[r2SCAN+rVV10] GaVSe3 in P2_1/m: exfoliation energy (E_exf) = 17.0 meV/Å^2, layer exfoliation energy (ΔE_exf) = 40 meV/atom, exfoliation energy from a more stable stacking = 17.3 meV/Å^2, depth of the monolayer valence band maximum below the vacuum level = 5.70 eV